At the MACE-MPA-0 (machine-learned potential) level, AlIn<sub>2</sub>As<sub>3</sub> (I-4m2, no. 119) (-2% uniaxial strain along [110]) shows an average volume per atom of 27.3 Å^3/atom.

At the PET-OMat-S (machine-learned potential) level, ordered GaP<sub>0.5</sub>As<sub>0.25</sub>Sb<sub>0.25</sub> (R3m, no. 160) shows an average volume per atom of 23.8 Å^3/atom.

According to LDA, half-Heusler YPdBi (F-43m) has a bulk modulus B of 94 GPa.

At the WC level, lanthanum copper oxysulfide (P4/nmm, no. 129) (+3% uniaxial strain along [110], other dimensions held) shows an elastic strain energy of 7.281 meV atom⁻¹ and a uniaxial stress σ (positive in tension) of 4.592 GPa.

At the GGA-PBE level, ordered Ga<sub>0.25</sub>Al<sub>0.75</sub>Sb (Amm2, no. 38) shows an average volume per atom of 30.3 Å^3/atom.

At the optB88-vdW level, ZnCd<sub>2</sub>Pt (P4/mmm, no. 123) shows an average DOS within approximately ±0.2 eV of the Fermi level of 0.371 states/eV per atom and a mean Fermi velocity ⟨v<sub>F</sub>⟩ of 9.355 10⁵ m/s.

According to PET-OMat-S (machine-learned potential), ordered NbAs<sub>0.5</sub>P<sub>0.5</sub> (Pc, no. 7) (-1.5% biaxial strain in the (001) plane) has an average volume per atom of 16.8 Å^3/atom.

At the GFN1-xTB (tight binding) level, Ge<sub>2</sub>SiC (P3m1, no. 156) (at 0.5 GPa) shows an average DOS within approximately ±0.2 eV of the Fermi level of 0.452 states/eV per atom and a mean Fermi velocity ⟨v<sub>F</sub>⟩ of 5.250 10⁵ m/s.

At the GGA-PBE level, ordered ZrTa<sub>0.5</sub>Nb<sub>0.5</sub>N<sub>2</sub> (P-6m2, no. 187) (-0.75% biaxial strain in the (11-20) plane) shows a theoretical band gap of 0.00 eV.

At the r2SCAN+rVV10 level, ordered MoS<sub>0.5</sub>Te<sub>1.5</sub> (Imm2, no. 44) (+1% biaxial strain in the (010) plane) shows an a-axis lattice constant of 3.477 Å, a b of 28.13 Å, a unit-cell parameter c of 5.997 Å, a density of 6.870 g/cc, an avg. NN distance r<sub>NN</sub> of 2.624 Å and a shortest Te nearest-neighbour distance of 2.705 Å.

At the RPBE level, Ni<sub>9</sub>Fe<sub>2</sub>Mn (P-3m1, no. 164) (+4.5% biaxial strain in the (0001) plane) shows a magnetic moment of 1.27 Bohr magnetons per atom.

At the SCAN level, α-quartz silica (remark: doubtful: it includes the strain energy of another functional's geometry) shows an energy relative to the C2221 phase of -9.34 meV atom⁻¹.

According to GGA-PBEsol, SnZrPb<sub>2</sub>O<sub>6</sub> (Amm2, no. 38) (+1% biaxial strain in the (001) plane) (remark: doubtful) has a direction-averaged hole mass m<sub>h</sub> (harmonic mean) of 0.662 mₑ.

According to r²SCAN, CdNaAsO<sub>4</sub> (Pnma, no. 62) has a theoretical band gap of 2.71 eV.

According to LDA, ordered AgAl<sub>0.5</sub>Ga<sub>0.5</sub>S<sub>2</sub> (I-4, no. 82) has an average volume per atom of 20.3 Å^3/atom.

According to PBE+U, GdTl9Se2Te4 (#87) has an a-axis lattice constant of 9.062 Å and a unit-cell parameter c of 13.30 Å.